First-principles data

Task: estimate the r²SCAN+SOC result for a Hf₂Ti₄In₂C(1 0 1) slab (space group I4/mmm) (14.7 Å thick film).
Answer: calculated band-gap energy 0.00 eV

Q: What does r²SCAN+rVV10 give for a BaAlSnH(112̄0) slab (space group P3m1) (6.9 Å thick film)?
A: The calculated band-gap energy is 0.17 eV.